DFT-r2SCAN run on Ti5CuBi3 (P63/mcm) finished: formation enthalpy = -0.22 eV atom⁻¹